DFT results

[HSE06 hybrid DFT] monoclinic CCl2Eu2N2 (C2/m, monoclinic), (010) slab, 10.3 Å film: largest spin moment on one atom = 6.859 μB
[DFT-LDA] triclinic CuN3C3H4Cl (P-1, triclinic), C_{i}⁰, 24-atom cell (remark: doubtful: differences from other cells or methods may come from unequal k-meshes, smearings or other settings): largest spin moment on one atom = 1.293 μB
[PBEsol+SOC] tetragonal AmClO (P4/nmm, tetragonal), (100) slab, 9.9 Å film: largest spin moment on one atom = 5.672 μB
[HSEsol] Cu2O3 (Cmmm): largest spin moment on one atom = 1.002 μB